Simulation summary

- slab model of the antipolar orthorhombic Pbca ZrO2 (210) surface (free-standing, 8 cation layers), reference cell for hkl: 10.1 × 5.3 × 5.1 Å, adsorbate loading per face: 6 H2O per 74 Å²: r2SCAN+rVV10 (remark: not checked against measurements) Δd_1,2/d_bulk (cation layers counted from the surface, average of both surfaces) 2.8 %, Δd_2,3/d_bulk (cation layers counted from the surface, average of both surfaces) -1.5 %, Δd_3,4/d_bulk (cation layers counted from the surface, average of both surfaces) 1.7 %, Δd_4,5/d_bulk (cation layers counted from the surface, average of both surfaces) -0.7 %